Computed values

CsRb3K2As2 (space group P3m1), uniaxial strain ε = +1% along [0001] | DFT (LDA) | DOS within ~0.2 eV of E_F 0.624 states/eV per atom
GeSi5C6 (space group Pmm2), using the SnSi5C6 cell parameters | HISS | calculated bandgap energy 2.67 eV
RhIn2 (space group I4/mcm) | SevenNet-0 (machine-learned potential) | G_H 24.34 GPa | Hill-averaged Young's modulus 67.42 GPa | c11 144.7 GPa | c12 86.81 GPa | c13 75.65 GPa | c33 121.8 GPa
BaSnN2 (space group I-42d) | DFT-PBEsol | conduction-band effective mass 0.28 m_e